DFT results

orthorhombic Li2HgSnS2Te2 in Fmm2 by r²SCAN -> theoretical density 4.920 g cm⁻³, mean NN distance 2.543 Å, lattice parameter a 8.371 Å, unit cell dimension b 8.816 Å, average Li-site bond length (4 nearest neighbors) 2.596 Å
IAtCl2 in P-1 by r2SCAN+D3(BJ) -> theoretical density 4.754 g cm⁻³, mean NN distance 2.602 Å, lattice parameter a 5.442 Å, unit cell dimension b 5.766 Å, unit cell dimension c 9.466 Å, mean radius of the first coordination shell around the astatine site 2.913 Å
rhombohedral Ca2NiPdO6 in R-3, R-3 order with 100% unlike pairs by HSE -> theoretical density 4.796 g cm⁻³, mean NN distance 1.961 Å, lattice parameter a 5.225 Å, unit cell dimension c 29.99 Å
trigonal germanium carbide in P3m1 by r²SCAN -> theoretical density 5.421 g cm⁻³, mean NN distance 1.870 Å, lattice parameter a 2.890 Å, unit cell dimension c 10.76 Å, mean radius of the first coordination shell around the germanium site 1.935 Å
ScTi3Bi2P2 in P-6m2, P3m1 order with 28% unlike pairs by r²SCAN -> theoretical density 7.061 g cm⁻³, mean NN distance 2.592 Å
monoclinic La3Tl4Sn2 in C2/m by r²SCAN -> theoretical density 8.836 g cm⁻³, mean NN distance 3.068 Å, lattice parameter a 12.46 Å, unit cell dimension b 4.789 Å, unit cell dimension c 9.492 Å, conventional unit cell angle β 102.4 deg
triclinic Cd2Mg4Se3S3 in P1 by r²SCAN -> theoretical density 3.604 g cm⁻³, mean NN distance 2.497 Å, lattice parameter a 7.165 Å, unit cell dimension b 7.175 Å, unit cell dimension c 7.184 Å, average Mg-site bond length (4 nearest neighbors) 2.503 Å
monoclinic Y2Pd6Al in C2/m by r²SCAN -> theoretical density 8.714 g cm⁻³, mean NN distance 2.561 Å, lattice parameter a 9.729 Å, unit cell dimension b 5.651 Å, unit cell dimension c 6.033 Å, conventional unit cell angle β 104.3 deg
rhombohedral ZrNb3Co in R3m by r²SCAN -> theoretical density 8.368 g cm⁻³, mean NN distance 2.673 Å, lattice parameter a 4.654 Å, unit cell dimension c 13.61 Å, average Co-site bond length (8 nearest neighbors) 2.776 Å
cubic MgZrRhIn in F-43m by r²SCAN -> theoretical density 7.702 g cm⁻³, mean NN distance 2.858 Å, lattice parameter a 6.599 Å, average Rh-site bond length (8 nearest neighbors) 2.858 Å
rhombohedral C4SO7 in R3 by GGA-PBEsol -> theoretical density 2.284 g cm⁻³, mean NN distance 1.330 Å, lattice parameter a 5.565 Å, unit cell dimension c 15.62 Å, average C-site bond length (7 nearest neighbors) 2.049 Å
rhombohedral Ru5CoNi in R3m by GGA-PBEsol -> theoretical density 11.64 g cm⁻³, mean NN distance 2.564 Å, lattice parameter a 2.635 Å, unit cell dimension c 44.31 Å, average Ru-site bond length (12 nearest neighbors) 2.636 Å
rhombohedral ordered Cd0.75Hg0.25Te in R3m by HSE -> theoretical density 6.148 g cm⁻³, mean NN distance 2.842 Å, lattice parameter a 4.644 Å, unit cell dimension c 45.47 Å, average Hg-site bond length (4 nearest neighbors) 2.843 Å
tetragonal Ba4CuAgIn2O8 in I4/mmm by r²SCAN -> theoretical density 5.868 g cm⁻³, mean NN distance 2.159 Å, lattice parameter a 5.636 Å, unit cell dimension c 19.21 Å, average In-site bond length (2 nearest neighbors) 2.014 Å
monoclinic La2Ag2Cu in C2/m by r²SCAN -> theoretical density 7.416 g cm⁻³, mean NN distance 2.840 Å, lattice parameter a 10.74 Å, unit cell dimension b 4.454 Å, unit cell dimension c 11.49 Å, conventional unit cell angle β 114.8 deg
monoclinic Ca2Ag2ZrSe4S in Cm by HSE -> theoretical density 5.170 g cm⁻³, mean NN distance 2.695 Å, lattice parameter a 13.24 Å, unit cell dimension b 3.877 Å, unit cell dimension c 10.36 Å, conventional unit cell angle β 117.4 deg